Simulation summary

Crystal & Space group & System & Functional & Remark & Formation energy E$_{f}$ [eV] \\
\hline
intermetallic Rh$_{2}$NiAl & No. 123 & neutral N$_\text{i}$ center, 32-atom supercell, referenced to the pure elements & DFT-HSE06 & doubtful: it includes the strain energy of another functional's geometry & 1.59 \\